Computed values

| Formula | Symmetry | Functional | Remark | Energy relative to the composition-weighted average of Ta3S4 and Ta3Se4 in their C2/m forms [meV atom⁻¹] |
|---|---|---|---|---|
| S3SeTa3 | No. 8 | MACE-MPA-0 (machine-learned potential) | doubtful: the cell and its end members may not have kept one structure | 1.177 |